tetragonal Cr-Ni-Rh compound Cr2Ni9Rh (P4/mmm) by DFT-r2SCAN → reflectance at a wavelength of 450 nm 64 %, reflectance at a wavelength of 550 nm 62 %, reflectance at a wavelength of 633 nm 65 %, reflectance at a wavelength of 650 nm 65 %
rhombohedral Y6CmO12 (R-3) by DFT-r2SCAN → energy above the ground-state hull 14 meV atom⁻¹, cohesive energy per atom 6.82 eV atom⁻¹, mass per unit volume 6.08 g cm⁻³, net magnetic moment 4 μB per formula unit, SOC-corrected formation energy -3.554 eV atom⁻¹
tetragonal calcium palladium tin antimonide (CaPd2SnSb) (P4/nmm) by DFT-r2SCAN → free-carrier plasma frequency 5.09 eV, RMS Fermi velocity 6.83 ×10⁵ m/s, electrical resistivity times electron MFP 13.6 ×10⁻¹⁶ Ω m², ħω_p,min 4.80 eV, ωp,max 5.22 eV, electrical resistivity times electron mean free path (ρ·λ) for transport along the best axis 12.5 ×10⁻¹⁶ Ω m²
Fr2NaPmCl6 (Fm-3m) by r2SCAN+rVV10 shifted to the HSE06 gap (remark: 4f levels left out) → n∞ 1.70, clamped-ion dielectric permittivity ε(∞) 2.89, RI at 589 nm 1.72, Abbe's number 44, direct-transition absorption onset at α = 1 × 10⁴ cm⁻¹ 6.49 eV, calculated onset energy in excess of the band gap Eg 0.12 eV
orthorhombic OsOBr2 (Immm) by r2SCAN+rVV10 → valence-band density-of-states effective mass 2.6 m₀, 300 K effective density of valence-band states NV 1e+20 per cm³, splitting between the top valence band and the next same-spin band 0.02 eV
BaRh2 (P63/mmc) by DFT-r2SCAN → enthalpy of formation -0.1 eV atom⁻¹
Ra2Os7O18 (P-1) by DFT-r2SCAN → principal component of the electric field gradient at the radium site -13.4 ×10²¹ V/m², quadrupole asymmetry parameter for radium 0.18
orthorhombic lanthanum silver nitride (La2AgN) (Cmcm) by DFT-r2SCAN → shortest La–N bond length 2.54 Å, dNN(Ag–Ag) 2.99 Å